Formula	Space group	Case	Method	Remark	Result
O vacancy near the amorphous SiO<sub>2</sub>/amorphous InGaZnO<sub>4</sub> interface (model 2)	-	site in the amorphous SiO<sub>2</sub> film, 4.4 Å off interface 2, CN = 2 (Si)	hybrid DFT (HSE06)	one site in one model; this method missed its lab check	ε(+2/0) − E<sub>VBM</sub>, a-InGaZnO<sub>4</sub> 1.62 eV; trap depth below the conduction band of amorphous InGaZnO<sub>4</sub>, +2/0 transition 1.00 eV; ε(+2/0) − E<sub>VBM</sub>, a-SiO<sub>2</sub> 2.59 eV; trap depth below the conduction band of amorphous SiO<sub>2</sub>, +2/0 transition 4.88 eV
Ta<sub>4</sub>N<sub>3</sub>	I4/mmm	molybdenum at the tantalum position, ordered alloy, ground-state site among the inequivalent ones	optB86b-vdW on r2SCAN geometries	not checked against measurements	heat of solution of molybdenum (references: bulk Mo and bulk Ta) 0.99 eV
ZrN	Fm-3m	ruthenium diffusion by exchange with a vacancy, occupying the Zr lattice site, associated with a missing Zr atom	DFT (r2SCAN)	-	Bader charge on Ru at the saddle point 0.00 e; local magnetic moment on Ru in the transition state 0.0 μB; V<sub>rel</sub> (saddle point) 3.5 Å3; closest Ru-N contact in the saddle-point configuration 2.04 Å; closest Ru-Zr contact in the saddle-point configuration 2.60 Å
Ta(CH<sub>3</sub>O)<sub>2</sub>(NH<sub>3</sub>)(ads) → Ta(CH<sub>3</sub>O)(NH<sub>3</sub>)(ads) + CH<sub>3</sub>O(ads) on ε-TaN(10-11) (N termination)	-	-	RPBE//rev-vdW-DF2	this method puts whole depositions too far uphill	ΔE<sub>r</sub> (each adsorbed species calculated separately) -0.21 eV
amorphous In-Ga oxide (In:Ga = 1:1)	-	Ga atom (bonded to 4 O; 3.24 Å from the defect) at interstitial H (charge -1; as a hydroxyl; nearest metals In at 2.4 Å, Ga at 2.5 Å, In at 2.5 Å, In at 2.7 Å and Ga at 3.0 Å)	HSE06 on r2SCAN geometries	such values missed their lab check; a learned potential made the glass; metals trap two of the electrons, and in HSE06 such forms are almost never as stable as charge +1; includes a lasting rearrangement of the glass	⁷¹Ga QCC (C_Q) -7.1 MHz
anatase-phase TiO<sub>2</sub> in which 2 Al and 1 Mo replace Ti atoms in a cell of 8 formula units	-	lowest-energy configuration found, zero stress, space group Cm, ideal anatase axes with a ≤ b	r2SCAN+rVV10	this method missed its lab check	polar soft-mode frequency ω<sub>SM</sub> along a 207 1/cm; soft phonon frequency for polarization along b 154 1/cm; soft phonon frequency for polarization along c 260 1/cm; soft-mode share of the a-axis lattice permittivity 0.16; Δε<sub>soft</sub>/ε<sub>ion</sub> along b 0.12; soft-mode fraction of the ionic dielectric constant along c 0.20
B2 AlNi	Pm-3m	palladium at the aluminum position	DFT (r2SCAN)	not checked against measurements	triply degenerate eigenvalue of the elastic dipole tensor (> 0 for dilatation of the crystal) 2.4 eV
reaction TiCpCl3* + H* → TiCl3* + CpH* on Si-terminated C49-TiSi2(021) (axes a < c < b)	-	-	rev-vdW-DF2	this method puts whole depositions too far uphill; the surface itself rearranges	ΔE<sub>r</sub> (each adsorbed species calculated separately) -0.56 eV
MoO(NH)Cl<sub>4</sub> on Mo/N-terminated β-Mo<sub>2</sub>N(001)	-	-	RPBE//rev-vdW-DF2	the same calculation in rev-vdW-DF2 missed its lab check	E<sub>f</sub> [Mo(s)/HCl(g)/NH<sub>3</sub>(g)/H<sub>2</sub>O(g)/H<sub>2</sub>(g) references] -2.73 eV
reactant complex of the gas-phase ligand exchange CuI + SiH3N(CH3)2 → Cu(N(CH3)2) + SiH3I	-	S = 0	ωB97X-D3(BJ)	-	scissile Cu–I bond distance 2.38 Å; Mayer bond index of the Cu-I bond that the reaction cleaves 1.08; scissile Si–N bond distance 1.78 Å; Mayer bond index of the Si-N bond that the reaction cleaves 0.89; r(Cu–N) for the bond made in the reaction 1.97 Å; Mayer bond order of the Cu–N bond formed in the reaction 0.45
rock salt Al0.75Sc0.25N with compensating vacancies on 4.17% of the cation sites and compensating vacancies on 4.17% of the N sites	-	zero pressure, one Al<sub>34</sub>Sc<sub>12</sub>N<sub>46</sub> SQS	DFT (r2SCAN)	-	a 4.191 Å
ScF3(100) at its fivefold site	-	reaction Sc(CH3)2* + F* → Sc vacancy + ScF(CH3)2(g) at a top Sc atom (originally bonded to 5 F), 1.62 nm² cell	r2SCAN+rVV10	not checked against measurements; the vacancy's form may be peculiar to r2SCAN+rVV10	desorption energy of the volatile etch product 4.49 eV